First-principles data

r2SCAN molecular dynamics predicts that the recoil ejection of F from the surface of fluorinated monoclinic HfO2(001), with 7.6 bridging F per nm² (momentum imparted along the outward normal to the topmost atom, F, held to the surface by 2 F-Hf bonds, 1.06 nm² surface cell at 0 K) (remark: not checked against measurements) has an estimated final outward KE of ejected F following a recoil of 10.57 eV of 2.42 eV.